Calculations on a substitutional Rh impurity at the Al site in zinc-blende AlP (space group F-43m) with r2SCAN (remark: this charge state isn't settled) yield a d_NN(Rh–P) at q = 0 of 2.30 Å, a Δr(Rh) from the lattice site, q = 0 of 0.22 Å, a d_NN(Rh–P) at q = -1 of 2.35 Å and a Δr(Rh) from the lattice site, q = -1 of 0.01 Å.